Calculations on trigonal CaScLi2Ga2 (space group No. 164) (+1.5% biaxial strain parallel to (0001)) with PET-OMat-S (machine-learned potential) (remark: without LO-TO splitting) yield a highest phonon wavenumber at q = 0 (without LO–TO splitting) of 366 cm^-1.